Q: What does HSE12 give for V_Au[0] in Ni2AuGa (space group P4/mmm) (supercell of 32 atoms)?
A: The density of states within about 0.4 eV of the Fermi level is 0.275 states/eV per atom.

Task: estimate the DFT (LDA) result for ordered Hf0.5Zr0.5SSe (space group P2/m).
Answer: calculated widest gap near the Fermi level 0.358 eV and calculated gap between filled and empty levels 0.358 eV

Q: What does DFT-PBEsol give for Ta6AgAu3 (space group Amm2) (remark: doubtful: it relaxed to a cell whose proportions differ from the given one's by over 8%)?
A: The longitudinal speed of sound in a polycrystal is 4.234 km/s, the transverse speed of sound in a polycrystal is 2.088 km/s and the elastic Debye temperature is 270.4 K.

Task: estimate the DFT (LDA) result for the (110) surface of SrCaPtAu (space group F-43m) (7.6 Å film).
Answer: work function 3.10 eV

Q: What does DFT-r2SCAN give for Ti2NbMo5 (space group I4/mmm)?
A: The formation energy is -0.09 eV/atom.

Q: What does DFT-HSE06 give for a neutral S vacancy (2-fold site) in CuSnAsS4 (space group Imma) (28-atom cell)?
A: The calculated widest gap near the Fermi level is 0.501 eV and the calculated gap between filled and empty levels is 0.501 eV.

Q: What does DFT (LDA) give for CrTiZrN3 (space group I4mm)?
A: The magnetic moment is 0.39 μB/atom.

Q: What does r2SCAN+D3(BJ) give for a neutral H interstitial in Zr2TiVS8 (space group P-3m1) (36-atom cell) (remark: doubtful: the cells may differ in a second way, such as a distortion that only some of them made, so their differences needn't come from the stated change)?
A: The largest shift of a host atom is 0.217 Å.

Measurements on bulk LaRhSi (cubic, P213) find a band gap of 0 eV (a metal, no gap).
Task: estimate the DFT-HSE06 result for LaRhSi (001) (space group P213) (6.3 Å thick).
Answer: calculated band gap 0.00 eV

Task: estimate the r2SCAN+SOC result for WPt5Cu4 (space group P4/mmm) (remark: doubtful: it includes the strain energy of another functional's geometry).
Answer: formation energy -0.18 eV/atom

Q: What does B1WC give for Hg_Zn (site 2 of 2) in Ba2Zn2PAsO (space group Cm) (1/8 substitution)?
A: The calculated widest gap near the Fermi level is 1.579 eV and the calculated gap between filled and empty levels is 1.579 eV.

Q: What does DFT (LDA) give for ordered In0.5Al0.5Se (space group P-1) (remark: doubtful: it includes the strain energy of another functional's geometry)?
A: The formation energy is -0.62 eV/atom.